Formula & System & Functional & Remark & Nuclear quadrupole coupling constant C_Q of ⁶⁷Zn [MHz] \\
\hline
am-InGaZnO4 & Zn atom (bonded to 5 O at 1.98 to 2.35 Å), defect-free, quenched sample 1 & HSE06 on r2SCAN geometries & such values missed their lab check; a learned potential made the glass & 16.7 \\